## ZrSSe in P63mc, Te substituting for S, 1 in 8
r²SCAN+D3(BJ) results
length of lattice vector a: 3.752 Å
lattice constant c: 12.42 Å
average distance from the dopant site to its 3 nearest neighbors: 2.887 Å
ΔV/V (per-atom volumes): 3.173 %